DFT results

When TiMoCN in P3m1 (+0.5% uniaxial strain along [1-100]) is calculated with AM05, the density of states N(E) averaged over approximately EF ± 0.2 eV is 0.359 states/eV per atom, the energy difference ΔE with respect to the unstrained lattice is 0.392 meV/atom and the uniaxial tensile stress (negative in compression) is 2.476 GPa.